Calculated properties

Task: estimate the r2SCAN+rVV10 result for the 6-cation-layer rutile (P42/mnm) SnO2(100) slab in vacuum (2 × (one O → 2 F) per face, 2×1 cell, 30 Å²) (remark: not checked against measurements; the k-mesh can miss a band edge).
Answer: bulk-referenced electron affinity (average of the two surfaces) 8.03 eV

Q: What does LAK on r2SCAN geometries give for ZnTe (space group F-43m) doped with 2.8×10²⁰ cm⁻³ Al occupying 1.56% of the Zn sublattice (non-SOC calculation, ordered array of charge-neutral dopants, undoped r2SCAN+rVV10 cell parameters) (remark: the same calculation in HSE06 missed its lab check)?
A: The BM shift (undoped host, RBA, same electron density n) is 0.435 eV, the electron effective mass from the plasma frequency (undoped host, rigid bands, same n) is 0.234 mₑ and the unscreened free-carrier plasma energy from rigid filling of the undoped host's conduction bands to the same electron concentration is 1.28 eV.

Q: What does r2SCAN with a full core hole give for an O atom (neighbours Ga at 1.89 Å (which has 5 O), Ga at 2.00 Å (5 O), In at 2.18 Å (7 O), In at 2.29 Å (6 O)) in a-InGaO (In:Ga = 1:1) (quenched sample no. 8, free of defects, convolved with a 1 eV broadening function, energies calibrated on the observed peak of ZnO) (remark: not checked against measurements; a learned potential made the glass)?
A: The X-ray absorption cross-section σ at O K-edge peak 1 of 3 is 1.07 Mb, the O K-edge XAS peak cross-section (peak 2 of 3) is 0.98 Mb and the O K-edge XAS peak height (absolute cross section, 3rd of 3 peaks) is 0.49 Mb.

Q: What does r2SCAN on HSE06 geometries give for the V_O-Li_Ga associate in monoclinic gallium(III) oxide (charge +1, spin 1/2, on the Ga site with 4 O at a mean 1.84 Å and the O site with 3 Ga at a mean 1.91 Å, about C1 symmetry, nucleus: O with 3 Ga at 1.86 to 2.01 Å, 2.53 Å from the atom with the most spin) (remark: in a test radical the isotropic part was over 25% off the all-electron value)?
A: The ¹⁷O isotropic hyperfine coupling constant is -38.0 MHz and the A_dip(¹⁷O) (A∥ = A_iso + 2A_dip) is -28.2 MHz.

Q: What does rev-vdW-DF2//r2SCAN+rVV10 give for the etch step (*NH)2(*O)SiF + H2O(g) → (*NH)2SiF(OH) + *OH (H2O breaking the Si-O back bond) on amorphous Si2N2O surface with 1.7 NH2/nm², 3.4 OH/nm² and 3.4 NH/nm² (initial-state bond distances at the Si site: 1.59 Å to F, 1.64 Å to O, 1.69 and 1.71 Å to N, with the 1.64 Å bond breaking, surface cell of 1.18 nm²) (remark: r2SCAN+rVV10 missed its lab check on barriers; a lower path may exist; its edge-sharing tetrahedra may be unusually reactive; one patch of a glass that a learned potential made; one site of one small amorphous model; the surface is metastable, as it has a lower form)?
A: The ΔE‡ relative to the adsorbed reactants is 1.80 eV, the barrier height relative to the separated reactants is 1.31 eV and the reverse barrier is 1.83 eV.

Q: What does G0W0@ωB97X-D3(BJ)//ωB97X-D3(BJ) give for gaseous PdCp(OH) (name: (cyclopentadienyl)(hydroxo)palladium) (remark: not checked against measurements; a ground state's spin is unsure)?
A: The negative of the energy of occupied level 7 relative to vacuum, counted from the highest, degenerate levels grouped is 10.0 eV, the negative of the energy of occupied level 8 relative to vacuum, counted from the highest, degenerate levels grouped is 10.4 eV, the negative of the energy of occupied level 9 relative to vacuum, counted from the highest, degenerate levels grouped is 10.7 eV, the negative of the energy of occupied level 10 relative to vacuum, counted from the highest, degenerate levels grouped is 10.9 eV, the negative of the energy of occupied level 11 relative to vacuum, counted from the highest, degenerate levels grouped is 11.1 eV and the negative of the energy of occupied level 12 relative to vacuum, counted from the highest, degenerate levels grouped is 12.5 eV.

Task: estimate the DFT-r2SCAN result for a substrate-free layer, 3.94 nm thick, parallel to the (0001) plane of titanium (space group P63/mmc, No. 194) (17-layer slab) (remark: magnetic here, unlike the bulk, perhaps spuriously; functionals differ widely on its moments).
Answer: density of states at the Fermi level 0.796 states/(eV atom)

Q: What does PBEsol ΔSCF on r2SCAN+rVV10 geometries give for a Ta atom (in C16H40N4Ta, which has no bond to the surface; bonded to 4 N) of reacted Ta(NtBu)(NEt2)3 (turned into C16H40N4Ta (with H from the slab, with no bond to the surface)) on β-Si3N4(0001) surface with 6.0 OH and 6.0 NH groups per nm² (0.67 nm⁻² coverage) (remark: not checked against measurements; the surface is metastable, as it has a lower form; other products may be lower; less sure for a transition metal in a compound)?
A: The core-level Ta 4f7/2 binding-energy shift (relative to Ta bonded to 4 N in gaseous Ta(NtBu)(NEt2)3) is 1.28 eV.